{"formula": "VBiO4", "sg": "P2_1/c", "xc": "hybrid DFT (HSE06)", "computed Eg [eV]": 3.65}
{"formula": "AuCa2P", "sg": "R-3m", "xc": "hybrid DFT (HSE06)", "computed Eg [eV]": 0.81}
{"formula": "HfCrSbO6", "sg": "P4_2nm", "xc": "r2SCAN+U", "computed Eg [eV]": 3.02}
{"formula": "NiVB3", "sg": "Cmcm", "xc": "DFT (r2SCAN)", "computed Eg [eV]": 0.00}